DFT results

In2O3(111) (bixbyite, clean surface), surface O atom (bonded to 2 In, and to Hf of the adsorbate; 0.3 Å above the adsorbate-free surface's top heavy atom) beside the adsorbed product of the step HfCl4 → HfCl3* + Cl*, at a coverage of 0.56/nm² by r2SCAN+rVV10 (remark: the product may have lower forms) => smallest bond length d(O–In) 2.23 Å, distance from O to its farthest bonded In neighbor 2.25 Å, substrate–adsorbate bond distance d(O–Hf) 1.98 Å